Formula; Symmetry; System; Functional; Remark; Result
MgCoO2; P4/mmm; -; rigid-ion Morse (force field); not the ground state; lowest optical phonon at the zone centre (negative if imaginary) 199.8 cm⁻¹
InGa4Sb5; R3m; +2.4% biaxial strain in the (0001) plane; DFT-r2SCAN; -; lowest optical phonon at the zone centre (negative if imaginary) 30.82 cm⁻¹
CsCl-type AuMg; -; +2.25% (001) biaxial strain; MACE-MPA-0 (machine-learned potential); -; lowest optical phonon at the zone centre (negative if imaginary) 173.3 cm⁻¹
15R-SiC; #160; -; DFT-PBEsol; -; lowest optical phonon at the zone centre (negative if imaginary) 161.4 cm⁻¹
Au2ZnGa2; #164; constrained to the Pt2ZnGa2 lattice; DFT-r2SCAN; -; lowest optical phonon at the zone centre (negative if imaginary) 40.04 cm⁻¹
HfSiC2; P63mc; -; DFT-PBEsol; -; lowest optical phonon at the zone centre (negative if imaginary) 45.76 cm⁻¹
BeHgS2; Pmc21; -; DFT-r2SCAN; -; "lowest optical phonon at the zone centre (negative if imaginary) 28.96 cm⁻¹; mean lattice thermal conductivity at 300 K 3.259 W/(m K); mean lattice thermal conductivity at 300 K with a single isotope of each element 3.283 W/(m K)"
RbO2Cl; #63; -; DFT-r2SCAN; -; "lowest optical phonon at the zone centre (negative if imaginary) 26.01 cm⁻¹; mean electronic relative permittivity 2.454; long-wavelength refractive index (mean over directions) 1.566"
TiGaSi; Cmcm; +2.4% biaxial strain in the (001) plane; DFT-r2SCAN; -; lowest optical phonon at the zone centre (negative if imaginary) 100.5 cm⁻¹
TiAsH; #216; -; HSE12; -; lowest optical phonon at the zone centre (negative if imaginary) -505.6 cm⁻¹
MgZrIrCo; #216; +3% biaxial strain in (110), no Poisson relaxation; MACE-MPA-0 (machine-learned potential); -; lowest optical phonon at the zone centre (negative if imaginary) 139.2 cm⁻¹
ScCu2YO4; P-3m1; -; r2SCAN+D3(BJ)-ATM; -; "lowest optical phonon at the zone centre (negative if imaginary) 42.65 cm⁻¹; mean electronic relative permittivity 5.101; long-wavelength refractive index (mean over directions) 2.259; birefringence (extraordinary less ordinary index) -0.173"
orthorhombic NiGe; #62; ε = +2% along [001], all other strain components zero; DFT-PBEsol; -; lowest optical phonon at the zone centre (negative if imaginary) 102.0 cm⁻¹
AgCuAl2O4; #187; -2.4% (0001) biaxial strain; DFT-r2SCAN; -; "lowest optical phonon at the zone centre (negative if imaginary) 63.56 cm⁻¹; mean electronic relative permittivity 5.434; long-wavelength refractive index (mean over directions) 2.331; birefringence (extraordinary less ordinary index) -0.224"
CaZnAg4; #216; -; MACE-MPA-0 (machine-learned potential); -; lowest optical phonon at the zone centre (negative if imaginary) 24.40 cm⁻¹
ZnHg4Se5; #119; -; Stillinger-Weber (force field); -; lowest optical phonon at the zone centre (negative if imaginary) 34.50 cm⁻¹